Computed values

DFT-LDA predicts that a neutral Hf antisite on the W site (Hf_{W}) (site 3 of 3) in HfW3Al2C2 (#156) (cell size N_atoms = 32) has a density of electronic states g(E) within roughly 0.4 eV on either side of the Fermi level of 0.431 states/eV per atom.
DFT (PBE) gives InGaAl6 (#71) a density of electronic states g(E) within roughly 0.4 eV on either side of the Fermi level of 0.404 states/eV per atom.
As measured, Fe3Ga (Fm-3m) has an ordered moment of 2.18 μB (for Fe, 298 K, site D). r2SCAN meta-GGA predicts that L12 Fe3Ga (#221) has a density of electronic states g(E) within roughly 0.4 eV on either side of the Fermi level of 0.392 states/eV per atom, a spin polarization near EF of -45.54 % and a largest atomic spin magnetic moment of 2.530 μB.
DFT (PBEsol) gives MnCoB (#69) a density of electronic states g(E) within roughly 0.4 eV on either side of the Fermi level of 0.924 states/eV per atom, a spin polarization near EF of 3.62 % and a largest atomic spin magnetic moment of 1.048 μB.
r2SCAN meta-GGA predicts that the neutral As vacancy (V_{As}) in rock-salt lanthanum arsenide (cell size N_atoms = 32) has a density of electronic states g(E) within roughly 0.4 eV on either side of the Fermi level of 0.274 states/eV per atom.
DFT-LDA gives a W atom occupying a Zr lattice site (W_{Zr}) (site 1 of 2) in HfZr2TiSi4 (#6) (1 in every 8 substituted) a density of electronic states g(E) within roughly 0.4 eV on either side of the Fermi level of 0.378 states/eV per atom.
DFT (PBE) gives the neutral C vacancy (V_{C}) (site 3 of 3) in ZrTa5C6 (#164) (cell size N_atoms = 36) a density of electronic states g(E) within roughly 0.4 eV on either side of the Fermi level of 0.302 states/eV per atom.
GFN1-xTB (tight binding) gives GeC3Si6 (#8) a density of electronic states g(E) within roughly 0.4 eV on either side of the Fermi level of 0.078 states/eV per atom.
DFT (PBEsol) gives a Mo atom occupying a Cr lattice site (Mo_{Cr}) (next to 4 Cr and 4 Si) in trichromium silicide (#225) (1 in every 24 substituted) a density of electronic states g(E) within roughly 0.4 eV on either side of the Fermi level of 0.957 states/eV per atom, a spin polarization near EF of -8.38 % and a largest atomic spin magnetic moment of 0.765 μB.
DFT-LDA predicts that Mn2InB2 (Cmmm) has a density of electronic states g(E) within roughly 0.4 eV on either side of the Fermi level of 0.762 states/eV per atom.
r2SCAN meta-GGA gives Pb3CdSn2Te6 (#65) a density of electronic states g(E) within roughly 0.4 eV on either side of the Fermi level of 0.079 states/eV per atom.
DFT (PBEsol) gives Zr3Ti2Si3 (P63/mcm) a density of electronic states g(E) within roughly 0.4 eV on either side of the Fermi level of 0.606 states/eV per atom.
PBE+D4 predicts that the neutral Ca vacancy (V_{Ca}) in calcium diazenide (#139) (cell size N_atoms = 24) has a density of electronic states g(E) within roughly 0.4 eV on either side of the Fermi level of 0.453 states/eV per atom.
PBE+D3(BJ) gives an As atom occupying a S lattice site (As_{S}) (site 1 of 7) in Ta2Mo2S7Te (#8) (dopant: As, 7.14%) a density of electronic states g(E) within roughly 0.4 eV on either side of the Fermi level of 0.489 states/eV per atom.
DFT (PBE) predicts that the neutral B interstitial (B_{i}) in CoPdTe4 (#10) (-1.6% biaxial epitaxial strain on (001), i.e. {10-10} of the hexagonal parent, 24-atom simulation cell) has a density of electronic states g(E) within roughly 0.4 eV on either side of the Fermi level of 0.473 states/eV per atom.
optB86b-vdW predicts that IrWO5 (#38) has a density of electronic states g(E) within roughly 0.4 eV on either side of the Fermi level of 0.296 states/eV per atom.
DFT-LDA predicts that NbSSe (#160) (remark: doubtful) has a density of electronic states g(E) within roughly 0.4 eV on either side of the Fermi level of 0.687 states/eV per atom.
DFT (PBEsol) predicts that Zn substituting for Ni in Eu3Ni4In4 (I-43m) (25% Zn) (remark: doubtful) has a density of electronic states g(E) within roughly 0.4 eV on either side of the Fermi level of 1.449 states/eV per atom and a spin polarization near EF of 60.54 %.
DFT (PBEsol) predicts that a neutral Si antisite on the C site (Si_{C}) in Si2CGe (#115) (cell size N_atoms = 32) has a density of electronic states g(E) within roughly 0.4 eV on either side of the Fermi level of 0.181 states/eV per atom.
DFT (PBE) gives Te substituting for Se (4-fold site) in Ti3Se4 (P63/m) (1 in 16) a density of electronic states g(E) within roughly 0.4 eV on either side of the Fermi level of 0.572 states/eV per atom.
DFT (PBEsol) gives Zr2InC MAX phase a density of electronic states g(E) within roughly 0.4 eV on either side of the Fermi level of 0.338 states/eV per atom.
LAK gives an Ag atom occupying a Ni lattice site (Ag_{Ni}) (next to 2 Al, 6 Ni and 6 Si) in CoNi4Al2Si3 (#38) (dopant: Ag, 25%) a density of electronic states g(E) within roughly 0.4 eV on either side of the Fermi level of 0.433 states/eV per atom.
DFT (PBEsol) predicts that Al substituting for Si in MoSiC2 (R3m) (1 in 7) has a density of electronic states g(E) within roughly 0.4 eV on either side of the Fermi level of 0.433 states/eV per atom.
DFT (PBE) predicts that a Zn atom occupying a Ga lattice site (Zn_{Ga}) in AuGaO2 (#194) (dopant: Zn, 25%) has a density of electronic states g(E) within roughly 0.4 eV on either side of the Fermi level of 0.259 states/eV per atom.